First-principles data

DFT-r2SCAN predicts that α-CdSO4 (Pmn21) has a static εr of 8.4. DFT-r2SCAN predicts that RbClO4 (Pnma) has a static εr of 5.4. DFT-r2SCAN predicts that SrGe₆N₈ (Imm2) has a static εr of 17.8. DFT-r2SCAN gives Ba2GaSbO6 (Fm-3m) a static εr of 18.6. DFT-r2SCAN predicts that rock-salt silver(I) bromide (Fm3̄m) has a static εr of 12.4. Experimentally, it has a static permittivity of 12.4 (bromirite). DFT-r2SCAN gives NaIO₂F₂ (Cmcm) a static εr of 7.4. r2SCAN and r2SCAN+rVV10 predicts that LiSrSb (Pnma) has a static εr of 16.2. DFT-r2SCAN predicts that Ho₂O₂Se (P3̄m1) has a static εr of 13.2. DFT-r2SCAN predicts that CuInMo₂O₈ (C2/c) has a static εr of 22.3. r2SCAN+U and HSE06 gives FeAl₂TeO₈ (Cmmm) a static εr of 13.1. DFT-r2SCAN predicts that dipotassium oxalate (Pbam) has a static εr of 5.6. r2SCAN and r2SCAN+rVV10 predicts that bismuth selenoiodide (Pnma) has a static εr of 34.8. DFT-r2SCAN predicts that Ti₃Ni₄Bi₂Sb₂ (I4̄2m) has a static εr of 26.8. r2SCAN and r2SCAN+rVV10 predicts that digallium triselenide (C2/m) has a static εr of 10.7. DFT-r2SCAN predicts that BaSi₂O₂N₂ (Pbcn) (remark: has imaginary modes) has a static εr of 19.2. DFT-r2SCAN gives yttrium metaborate (Ibam) a static εr of 8.2. r2SCAN and PBEsol+U gives olivine-type Mn₂GeSe₄ a static εr of 15.0. r2SCAN and r2SCAN+rVV10 predicts that SbSeS₅ (P1) has a static εr of 7.5. DFT-r2SCAN gives CsLaP₄O₁₂ (P2₁) a static εr of 6.8. DFT-r2SCAN gives ScGa(BO₃)₂ (R3̄) a static εr of 11.7. r2SCAN and r2SCAN+rVV10 gives InSbS (Cm) a static εr of 16.3. DFT-r2SCAN gives AgZnAsO₄ (I4̄) a static εr of 7.7. PBEsol+U predicts that cavoite (CaV₃O₇) has a static εr of 8.1. r2SCAN+U and HSE06 predicts that CaMn₂F₆ (P4₂/mnm) has a static εr of 7.2. DFT-r2SCAN gives yttrium disulfide (C2/m) a static εr of 11.2. DFT-r2SCAN gives Cu2CdSiSe4 (Pmn21) a static εr of 10.6. DFT-r2SCAN predicts that CuCdGaS3 (Cm) has a static εr of 10.3. r2SCAN and HSE06 gives Pr₂Mn₂O₃Se₂ (I4/mmm) a static εr of 24.5. r2SCAN+U and HSE06 gives MnSiO3 (C2/c) a static εr of 8.4. In experiments on MnSiO3 (rhodonite, P-1), the static permittivity is 7.1 (natural mineral). r2SCAN+U and HSE06 gives AgNiGaF6 (P-31c) a static εr of 5.4. DFT-r2SCAN gives Cs₂Li₃GaO₄ (Ibam) a static εr of 11.8. DFT-r2SCAN gives In₃AsO₇ (C222₁) a static εr of 24.8.